DFT results

PBEsol ΔSCF on r2SCAN geometries predicts that a carbon substitutional on phosphorus complexed with a vacancy on the phosphorus sublattice in zinc-blende indium phosphide [F4̄3m] (charge 0, atom: P with 4 In at 2.53 to 2.59 Å, 4.2 Å from the defect) (remark: such values missed their lab check, which had only other elements; one k-point can split like atoms by about 0.3 eV) has a P 2p XPS chemical shift relative to the defect-free host of 0.12 eV.
r2SCAN ΔSCF predicts that Re on Ga's site in zinc-blende GaP [F-43m] (charge 0, atom: P with 1 Re at 2.29 Å and 3 Ga at 2.38 to 2.39 Å, 2.3 Å from the defect) (remark: such values missed their lab check, which had only other elements; one k-point can split like atoms by about 0.3 eV) has a P 2p XPS chemical shift relative to the defect-free host of 0.07 eV, a P 2p initial-state CLS vs. defect-free bulk of 0.09 eV and a core-hole screening component of the phosphorus 2p XPS chemical shift vs. the defect-free crystal of -0.02 eV.